{"formula": "Cs2TlIrI6", "sg": "Fm-3m", "xc": "r2SCAN", "r²SCAN energy gap without spin-orbit interaction [eV]": 1.55}
{"formula": "Sc5Co2PdIn2", "sg": "P4/mbm", "xc": "r2SCAN", "number of 5s electrons per indium atom in filled states": 1.2, "In 5s-band center vs. E_F (occupied states) [eV]": -5.88, "number of 5p electrons per indium atom in filled states": 2.6, "In 5p-band center vs. E_F (occupied states) [eV]": -2.50}
{"formula": "CuAg2Zn5", "sg": "I4/mmm", "xc": "r2SCAN", "(ρλ)_max (worst transport axis) [×10⁻¹⁶ Ω m²]": 10.8}
{"formula": "MgIn9Ga2", "sg": "P4/mmm", "xc": "r2SCAN", "calculated energy band gap [eV]": 0.0}
{"formula": "Ca2GaBiAs", "sg": "P21/m", "xc": "r2SCAN+rVV10", "mean imaginary dielectric constant ε₂ due to interband transitions at wavelengths of 800 to 2500 nm": 4.9}
{"formula": "Rh4ZnGe2", "sg": "P4/mmm", "xc": "r2SCAN", "orbital-resolved DOS at E_F for Rh 4d (eV⁻¹ per Rh atom)": 0.42, "orbital-resolved DOS at E_F for Zn 3d (eV⁻¹ per Zn atom)": 0.013, "orbital-resolved DOS at E_F for Ge 4s (eV⁻¹ per Ge atom)": 0.030, "orbital-resolved DOS at E_F for Ge 4p (eV⁻¹ per Ge atom)": 0.16}
{"formula": "Ir2Cu3Zn4", "sg": "C2/m", "xc": "r2SCAN", "K_0 [GPa]": 174}
{"formula": "C6H9BrN4O", "sg": "P-1", "xc": "r2SCAN+rVV10", "⟨q_Bader⟩(C) [e]": 0.32, "⟨q_Bader⟩(H) [e]": 0.38, "⟨q_Bader⟩(O) [e]": -1.24, "⟨q_Bader⟩(N) [e]": -0.85, "⟨q_Bader⟩(Br) [e]": -0.74}
{"formula": "Rb2CaVF6", "sg": "Fm-3m", "xc": "r2SCAN+U", "energy above the convex hull [meV per atom]": 0.0, "ρ [g/cm^3]": 3.90}
{"formula": "Tl3Y3NpSe8", "sg": "R-3m", "xc": "r2SCAN+rVV10", "energy above the convex hull [meV per atom]": 22, "cohesive energy of the solid [eV/atom]": 4.70, "ρ [g/cm^3]": 6.38, "formation energy with SOC [eV/atom]": -1.560}
{"formula": "Tm5Si3C", "sg": "P63/mcm", "xc": "r2SCAN", "reflectivity for light of wavelength 450 nm [%]": 45, "reflectivity for light of wavelength 550 nm [%]": 44, "reflectivity for light of wavelength 633 nm [%]": 42, "reflectivity for light of wavelength 650 nm [%]": 41}
{"formula": "YbOsB4", "sg": "Pbam", "xc": "r2SCAN", "orbital-resolved DOS at E_F for Yb 5d (eV⁻¹ per Yb atom)": 0.11, "orbital-resolved DOS at E_F for Yb 4f (eV⁻¹ per Yb atom)": 1.22, "orbital-resolved DOS at E_F for Os 5d (eV⁻¹ per Os atom)": 0.57, "orbital-resolved DOS at E_F for B 2p (eV⁻¹ per B atom)": 0.084}
{"formula": "Ca3FeRhO6", "sg": "R-3c", "xc": "r2SCAN+U", "total magnetic moment per atom [Bohr magnetons per atom]": 0.0}
{"formula": "C14 TaV2", "xc": "r2SCAN", "number of 5d electrons per tantalum atom in filled states": 4.0, "Ta 5d-band center vs. E_F (occupied states) [eV]": -1.51, "number of 3d electrons per vanadium atom in filled states": 4.0, "V 3d-band center vs. E_F (occupied states) [eV]": -1.28}
{"formula": "Ti2MoZn", "sg": "P4/mmm", "xc": "r2SCAN", "number of 3d electrons per titanium atom in filled states": 3.0, "Ti 3d-band center vs. E_F (occupied states) [eV]": -1.44, "number of 4d electrons per molybdenum atom in filled states": 5.6, "Mo 4d-band center vs. E_F (occupied states) [eV]": -1.77, "number of 3d electrons per zinc atom in filled states": 9.9, "Zn 3d-band center vs. E_F (occupied states) [eV]": -7.13}
{"formula": "Rb3Ce2HfSe6", "sg": "C2/m", "xc": "r2SCAN+rVV10", "EFG V_zz (Hf) [×10²¹ V/m²]": -3.50, "(V_xx − V_yy)/V_zz at the Hf site": 0.21, "absolute value of the nuclear quadrupole coupling constant of hafnium [MHz]": 286, "max. NQR freq. (Hf) [MHz]": 60.9}
{"formula": "Ag6Ga8Sn", "sg": "R-3", "xc": "r2SCAN", "density of states at the Fermi energy [per eV per atom]": 0.36}
{"formula": "EuNiIO6", "sg": "P312", "xc": "r2SCAN", "V/N [Å3/atom]": 13}
{"formula": "Mn2AsPO7", "sg": "Cm", "xc": "HSE06", "calculated energy band gap [eV]": 4.3}
{"formula": "La2NiPtN", "sg": "P4/mmm", "xc": "r2SCAN", "total magnetic moment per atom [Bohr magnetons per atom]": 0.1}
{"formula": "Co2PdGa3", "sg": "P4/mmm", "xc": "r2SCAN", "absolute value of the nuclear quadrupole coupling constant of palladium [MHz]": 10.5, "max. NQR freq. (Pd) [MHz]": 3.15}
{"formula": "Cs2CrVS4", "sg": "Fddd", "xc": "HSE06", "calculated energy band gap [eV]": 1.1}
{"formula": "Ac2Al2Ge", "sg": "Cmcm", "xc": "r2SCAN", "(ρλ)_max (worst transport axis) [×10⁻¹⁶ Ω m²]": 194}
{"formula": "Sc5Ni2RhIn2", "sg": "P4/mbm", "xc": "r2SCAN", "number of 3d electrons per scandium atom in filled states": 1.9, "Sc 3d-band center vs. E_F (occupied states) [eV]": -2.06, "number of 3d electrons per nickel atom in filled states": 8.9, "Ni 3d-band center vs. E_F (occupied states) [eV]": -2.35, "number of 4d electrons per rhodium atom in filled states": 8.5, "Rh 4d-band center vs. E_F (occupied states) [eV]": -2.78}